{"formula": "the gas-phase protolysis TaH3Cp2 + CH3OH → TaH2(CH3O)Cp2 + H2", "xc": "PW6B95-D3(BJ)//ωB97X-D3(BJ)", "remark": "the same calculation in ωB97M-V missed its lab check on transition metals' reaction enthalpies", "enthalpy of reaction at 298 K [kJ/mol]": -21.9}
{"formula": "the gas-phase oxidative addition Ir(acac)(CO)2 + H2S → IrH(acac)(SH)(CO)2", "case": "acac: acetylacetonate", "xc": "r²SCAN-D4//ωB97X-D3(BJ)", "remark": "the same calculation in ωB97M-V missed its lab check on transition metals' reaction enthalpies", "enthalpy of reaction at 298 K [kJ/mol]": -27.7}
{"formula": "O + RhH(CO)4 → OH + Rh(CO)4 (abstraction, gas phase)", "xc": "ωB97M-V//ωB97X-D3(BJ)", "remark": "this method missed its lab check on transition metals' reaction enthalpies", "enthalpy of reaction at 298 K [kJ/mol]": -141.7, "ΔG_rxn (100 °C, 1 bar) [kJ/mol]": -152.2, "ΔG_rxn (200 °C, 1 bar) [kJ/mol]": -154.9, "ΔG_rxn (300 °C, 1 bar) [kJ/mol]": -157.5, "ΔG_rxn (400 °C, 1 bar) [kJ/mol]": -160.1}
{"formula": "homogeneous gas-phase protolytic reaction between CrO2Cl2 and H2O2 producing CrO2(OOH)Cl and HCl", "xc": "PBE0-D3(BJ)//ωB97X-D3(BJ)", "remark": "the same calculation in ωB97M-V missed its lab check on transition metals' reaction enthalpies", "enthalpy of reaction at 298 K [kJ/mol]": 6.9}
{"formula": "exchange reaction TaI5(g) + GeH4(g) → TaHI4(g) + GeH3I(g)", "xc": "CCSD(T)//ωB97X-D3(BJ)", "remark": "not checked against measurements", "enthalpy of reaction at 298 K [kJ/mol]": 28.4}
{"formula": "bimolecular gas-phase abstraction step GeH3 + Al(CH3)2Cl → GeH3Cl + Al(CH3)2", "xc": "ωB97M-V//ωB97X-D3(BJ)", "enthalpy of reaction at 298 K [kJ/mol]": 115.7, "ΔG_rxn (100 °C, 1 bar) [kJ/mol]": 117.1, "ΔG_rxn (200 °C, 1 bar) [kJ/mol]": 117.4, "ΔG_rxn (300 °C, 1 bar) [kJ/mol]": 117.7, "ΔG_rxn (400 °C, 1 bar) [kJ/mol]": 117.9}
{"formula": "gas-phase protolysis Pt(MeCp)(CH3)3 + CH3CH2OH → Pt(CH3CH2O)(MeCp)(CH3)2 + CH4", "xc": "r²SCAN-D4//ωB97X-D3(BJ)", "remark": "the same calculation in ωB97M-V missed its lab check on transition metals' reaction enthalpies", "enthalpy of reaction at 298 K [kJ/mol]": 6.3}
{"formula": "exchange reaction VOCl3(g) + AlH(CH3)2(g) → VH(O)Cl2(g) + Al(CH3)2Cl(g)", "xc": "CCSD(T)//ωB97X-D3(BJ)", "remark": "not checked against measurements", "enthalpy of reaction at 298 K [kJ/mol]": -41.8}
{"formula": "homogeneous gas-phase protolytic reaction between WBr5 and CH3CH2OH producing W(CH3CH2O)Br4 and HBr", "xc": "PW6B95-D3(BJ)//ωB97X-D3(BJ)", "remark": "the same calculation in ωB97M-V missed its lab check on transition metals' reaction enthalpies; strong spin-orbit coupling is left out", "enthalpy of reaction at 298 K [kJ/mol]": -43.8}
{"formula": "the gas-phase protolysis TiCpCl3 + HI → TiCl3I + CpH", "xc": "PBE0-D3(BJ)//ωB97X-D3(BJ)", "remark": "the same calculation in ωB97M-V missed its lab check on transition metals' reaction enthalpies", "enthalpy of reaction at 298 K [kJ/mol]": 38.9}
{"formula": "gas-phase addition step Ta((CH3)3CN)(N(CH3)2)3 + HCl → Ta((CH3)3CNH)(N(CH3)2)3Cl", "xc": "ωB97M-V//ωB97X-D3(BJ)", "remark": "not checked against measurements", "enthalpy of reaction at 298 K [kJ/mol]": -149.4, "ΔG_rxn (100 °C, 1 bar) [kJ/mol]": -92.8, "ΔG_rxn (200 °C, 1 bar) [kJ/mol]": -78.0, "ΔG_rxn (300 °C, 1 bar) [kJ/mol]": -63.3, "ΔG_rxn (400 °C, 1 bar) [kJ/mol]": -48.7}
{"formula": "homogeneous gas-phase protolytic reaction between SiBr(NH2)3 and NH3 producing Si(NH2)4 and HBr", "xc": "PW6B95-D3(BJ)//ωB97X-D3(BJ)", "enthalpy of reaction at 298 K [kJ/mol]": 37.5}
{"formula": "gas-phase ligand exchange SiH3N(CH3)2 + SiH(CH3)3 → SiH4 + Si(CH3)3(N(CH3)2)", "xc": "PBE0-D3(BJ)//ωB97X-D3(BJ)", "remark": "not checked against measurements", "enthalpy of reaction at 298 K [kJ/mol]": -11.5}
{"formula": "ligand swap between (COD)Pt(CH3)2 and Al(C2H5)3 in the gas phase, forming (COD)Pt(C2H5)(CH3) + Al(C2H5)2(CH3)", "case": "cod: 1,5-cyclooctadiene", "xc": "PW6B95-D3(BJ)//ωB97X-D3(BJ)", "remark": "not checked against measurements", "enthalpy of reaction at 298 K [kJ/mol]": -9.1}
{"formula": "homogeneous gas-phase protolytic reaction between TiBr3Cl and HCl producing TiBr2Cl2 and HBr", "xc": "CCSD(T)//ωB97X-D3(BJ)", "remark": "the same calculation in ωB97M-V missed its lab check on transition metals' reaction enthalpies", "enthalpy of reaction at 298 K [kJ/mol]": 3.7}
{"formula": "homogeneous gas-phase protolytic reaction between WH3F3 and H2 producing WH4F2 and HF", "xc": "CCSD(T)//ωB97X-D3(BJ)", "remark": "the same calculation in ωB97M-V missed its lab check on transition metals' reaction enthalpies", "enthalpy of reaction at 298 K [kJ/mol]": 108.3}
{"formula": "reaction of Ni(dmap)2 with OH in the gas phase to form Ni(CH3N(CH2)CH2CH(CH3)O)(dmap) + H2O", "case": "dmap: 1-dimethylamino-2-propoxide", "xc": "PW6B95-D3(BJ)//ωB97X-D3(BJ) (ωB97X-V for some structures)", "remark": "the same calculation in ωB97M-V missed its lab check on transition metals' reaction enthalpies; spin-contaminated", "enthalpy of reaction at 298 K [kJ/mol]": -122.2}
{"formula": "gas-phase ligand exchange Ti(CH3)2Cp2 + SiH2Cl2 → Ti(CH3)Cp2Cl + SiH2ClCH3", "xc": "ωB97M-V//ωB97X-D3(BJ)", "remark": "not checked against measurements", "enthalpy of reaction at 298 K [kJ/mol]": -96.1, "ΔG_rxn (100 °C, 1 bar) [kJ/mol]": -99.1, "ΔG_rxn (200 °C, 1 bar) [kJ/mol]": -99.8, "ΔG_rxn (300 °C, 1 bar) [kJ/mol]": -100.4, "ΔG_rxn (400 °C, 1 bar) [kJ/mol]": -101.0}
{"formula": "the gas-phase insertion WO2Cl2 + GeH2 → WO2(GeH2Cl)Cl", "xc": "CCSD(T)//ωB97X-D3(BJ)", "remark": "the same calculation in ωB97M-V missed its lab check on transition metals' reaction enthalpies", "enthalpy of reaction at 298 K [kJ/mol]": -130.4}
{"formula": "gas-phase protolysis Ru(CH3)Cp(CO)2 + HCOOH → Ru(HCOO)(CH3)(CO)2 + CpH", "xc": "ωB97M-V//ωB97X-D3(BJ)", "remark": "this method missed its lab check on transition metals' reaction enthalpies", "enthalpy of reaction at 298 K [kJ/mol]": 98.2, "ΔG_rxn (100 °C, 1 bar) [kJ/mol]": 93.9, "ΔG_rxn (200 °C, 1 bar) [kJ/mol]": 92.4, "ΔG_rxn (300 °C, 1 bar) [kJ/mol]": 91.0, "ΔG_rxn (400 °C, 1 bar) [kJ/mol]": 89.5}
{"formula": "exchange reaction TaCl5(g) + Ga(CH3)3(g) → Ta(CH3)Cl4(g) + Ga(CH3)2Cl(g)", "xc": "PBE0-D3(BJ)//ωB97X-D3(BJ)", "remark": "not checked against measurements", "enthalpy of reaction at 298 K [kJ/mol]": -21.3}
{"formula": "insertion Ta(CH3)3Cl2(g) + SiF2(g) → Ta(SiClF2)(CH3)3Cl(g)", "xc": "PBE0-D3(BJ)//ωB97X-D3(BJ)", "remark": "the same calculation in ωB97M-V missed its lab check on transition metals' reaction enthalpies", "enthalpy of reaction at 298 K [kJ/mol]": -89.2}
{"formula": "gas-phase protolysis Mo(CH2CHCH2)Cp(CO)2 + HN(CH3)2 → Mo(N(CH3)2)Cp(CO)2 + CH3CHCH2", "xc": "r²SCAN-D4//ωB97X-D3(BJ)", "remark": "the same calculation in ωB97M-V missed its lab check on transition metals' reaction enthalpies", "enthalpy of reaction at 298 K [kJ/mol]": 32.9}
{"formula": "homogeneous gas-phase protolytic reaction between Sn(CH3O)2(CH3)2 and CH3OH producing Sn(CH3O)3(CH3) and CH4", "xc": "PW6B95-D3(BJ)//ωB97X-D3(BJ)", "enthalpy of reaction at 298 K [kJ/mol]": -47.4}
{"formula": "gas-phase silylation Ti(N(CH3)2)2Cl2 + Si2H6 → Ti(N(CH3)2)(SiH3)Cl2 + SiH3N(CH3)2", "xc": "ωB97M-V//ωB97X-D3(BJ)", "remark": "not checked against measurements", "enthalpy of reaction at 298 K [kJ/mol]": 57.0, "ΔG_rxn (100 °C, 1 bar) [kJ/mol]": 51.1, "ΔG_rxn (200 °C, 1 bar) [kJ/mol]": 49.7, "ΔG_rxn (300 °C, 1 bar) [kJ/mol]": 48.4, "ΔG_rxn (400 °C, 1 bar) [kJ/mol]": 47.2}
{"formula": "homogeneous gas-phase protolytic reaction between WO(NH2)Cl3 and NH3 producing WO(NH2)2Cl2 and HCl", "xc": "ωB97M-V//ωB97X-D3(BJ)", "remark": "this method missed its lab check on transition metals' reaction enthalpies", "enthalpy of reaction at 298 K [kJ/mol]": 4.3, "ΔG_rxn (100 °C, 1 bar) [kJ/mol]": 9.8, "ΔG_rxn (200 °C, 1 bar) [kJ/mol]": 10.5, "ΔG_rxn (300 °C, 1 bar) [kJ/mol]": 11.1, "ΔG_rxn (400 °C, 1 bar) [kJ/mol]": 11.5}
{"formula": "the gas-phase oxidative addition Cu(acac) + SiH2Cl2 → CuH(SiHCl2)(acac)", "case": "acac: acetylacetonate", "xc": "PW6B95-D3(BJ)//ωB97X-D3(BJ)", "remark": "the same calculation in ωB97M-V missed its lab check on transition metals' reaction enthalpies; a species has a lower, rearranged form; a species is a high-lying triplet, not what would really form", "enthalpy of reaction at 298 K [kJ/mol]": 172.4}
{"formula": "homogeneous gas-phase protolytic reaction between MoBr4 and H2O2 producing Mo(OOH)Br3 and HBr", "xc": "r²SCAN-D4//ωB97X-D3(BJ)", "remark": "the same calculation in ωB97M-V missed its lab check on transition metals' reaction enthalpies", "enthalpy of reaction at 298 K [kJ/mol]": -4.3}
{"formula": "exchange reaction Mo(CH2CHCH2)4(g) + AlH3(g) → MoH(CH2CHCH2)3(g) + AlH2(CH2CHCH2)(g)", "xc": "r²SCAN-D4//ωB97X-D3(BJ)", "remark": "not checked against measurements", "enthalpy of reaction at 298 K [kJ/mol]": 1.6}
{"formula": "exchange reaction SnCl2(g) + AlI3(g) → SnClI(g) + AlClI2(g)", "xc": "r²SCAN-D4//ωB97X-D3(BJ)", "remark": "not checked against measurements", "enthalpy of reaction at 298 K [kJ/mol]": -25.1}
{"formula": "exchange reaction TiH2Cl2(g) + BH3(g) → TiH3Cl(g) + BH2Cl(g)", "xc": "ωB97M-V//ωB97X-D3(BJ)", "remark": "not checked against measurements", "enthalpy of reaction at 298 K [kJ/mol]": 103.1, "ΔG_rxn (100 °C, 1 bar) [kJ/mol]": 99.7, "ΔG_rxn (200 °C, 1 bar) [kJ/mol]": 98.7, "ΔG_rxn (300 °C, 1 bar) [kJ/mol]": 97.6, "ΔG_rxn (400 °C, 1 bar) [kJ/mol]": 96.5}
{"formula": "the gas-phase oxidative addition RuCl2(CO)2 + SiH2Cl2 → Ru(SiH2Cl)Cl3(CO)2", "xc": "r²SCAN-D4//ωB97X-D3(BJ) (ωB97X-V for some structures)", "remark": "the same calculation in ωB97M-V missed its lab check on transition metals' reaction enthalpies; a species has a lower, rearranged form; a species is a high-lying triplet, not what would really form", "enthalpy of reaction at 298 K [kJ/mol]": 145.6}